Calculated properties

Fe3GaN in Cmcm, +1% biaxial strain in the (001) plane; HSE06 hybrid DFT (remark: doubtful); E_strained − E_unstrained 0.411 meV/atom; mean in-plane stress σ∥ (positive = tensile) 0.856 GPa
monoclinic BaBiO3 in C2/m, No. 12, uniaxial [001] strain of +1.5%; r2SCAN meta-GGA; E_strained − E_unstrained 1.804 meV/atom; σ_uniaxial (tensile > 0) 2.349 GPa
Zr3NiO in Cmcm, +1.5% biaxial strain in the (010) plane; MACE-MPA-0 (machine-learned potential); E_strained − E_unstrained 4.425 meV/atom; mean in-plane stress σ∥ (positive = tensile) 2.721 GPa
Pd8Sn2Bi in C2/m, No. 12, uniaxial [100] strain of -1.6%; PET-OMAD-S (machine-learned potential); E_strained − E_unstrained 1.119 meV/atom; σ_uniaxial (tensile > 0) -1.334 GPa
Sn3S2Te4 in P3m1, No. 156, uniaxial [11-20] strain of +1.5%; r2SCAN+D3(BJ) (remark: doubtful); E_strained − E_unstrained 1.166 meV/atom
C12H10CuN12 in P-1, -1.5% biaxial strain in the (001) plane; PET-OMat-S+D3(BJ) (machine-learned potential); E_strained − E_unstrained 0.313 meV/atom; mean in-plane stress σ∥ (positive = tensile) -0.353 GPa
P in R-3m, -1.2% uniaxial strain along [0001]; r2SCAN+D3(BJ); E_strained − E_unstrained 0.273 meV/atom; σ_uniaxial (tensile > 0) -0.294 GPa
trigonal Se, under +2.25% shear between [0001] and [1-100]; r2SCAN+D3(BJ) (remark: doubtful: it relaxed to a cell whose proportions differ from the given one's by over 8%); E_strained − E_unstrained 0.966 meV/atom; shear stress 0.508 GPa
hexagonal ZnTe in P63mc, No. 186, +1.5% biaxial strain parallel to (11-20); Stillinger-Weber (force field); E_strained − E_unstrained 3.200 meV/atom; mean in-plane stress σ∥ (positive = tensile) 1.219 GPa
Nb11Ru in Immm, No. 71, uniaxial [010] strain of -3%; MACE-MPA-0 (machine-learned potential); E_strained − E_unstrained 11.88 meV/atom; σ_uniaxial (tensile > 0) -6.965 GPa
K4Pt2Te3Se in Cm, No. 8, +0.8% biaxial strain parallel to (100); MACE-MPA-0 (machine-learned potential); E_strained − E_unstrained 0.742 meV/atom; mean in-plane stress σ∥ (positive = tensile) 0.458 GPa
GaSb3S3Te3 in Pm, No. 6, uniaxial [010] strain of -0.5%; rev-vdW-DF2; E_strained − E_unstrained 0.171 meV/atom; σ_uniaxial (tensile > 0) -0.375 GPa
CdHgSTe in P3m1, +1.5% biaxial strain in the (11-20) plane; DFT-LDA; E_strained − E_unstrained 2.898 meV/atom; mean in-plane stress σ∥ (positive = tensile) 1.101 GPa
Pd2TeSeS2 in P1, No. 1, -1% biaxial strain parallel to (001); DFT (PBEsol); E_strained − E_unstrained 2.054 meV/atom; mean in-plane stress σ∥ (positive = tensile) -1.594 GPa
TiNb15 in Pm-3m, No. 221, +0.8% biaxial strain parallel to (110); PET-OMAD-S (machine-learned potential); E_strained − E_unstrained 0.626 meV/atom; mean in-plane stress σ∥ (positive = tensile) 0.736 GPa
tetragonal CaTiO3 in I4/mcm, -1.5% uniaxial strain along [110]; MACE-MPA-0 (machine-learned potential); E_strained − E_unstrained 2.138 meV/atom; σ_uniaxial (tensile > 0) -4.026 GPa